First-principles data

When an isolated pair of neutral Fe and Zr atoms (lowest electronic state found, head-on collision, by centre-of-mass energy) is calculated with scalar-relativistic CCSD(T) (remark: not checked against measurements; less sure, as one determinant describes the pair poorly), the internuclear separation at closest approach for E = 1 eV is 1.537 angstrom and the internuclear separation at closest approach for E = 30 eV is 1.200 angstrom. When an isolated pair of neutral Lu and Hg atoms (lowest electronic state found, head-on collision, by centre-of-mass energy) is calculated with scalar-relativistic LDA (remark: not checked against measurements), the internuclear separation at closest approach for E = 1000 eV is 0.768 angstrom and the internuclear separation at closest approach for E = 3000 eV is 0.583 angstrom. We ran scalar-relativistic LDA on the isolated neutral Re–Tl diatomic system (lowest-lying state found, central collision (b = 0), energy in the centre-of-mass frame) (remark: not checked against measurements) and found that its internuclear separation at closest approach for E = 300 eV is 1.028 angstrom, its internuclear separation at closest approach for E = 1000 eV is 0.784 angstrom and its internuclear separation at closest approach for E = 3000 eV is 0.592 angstrom.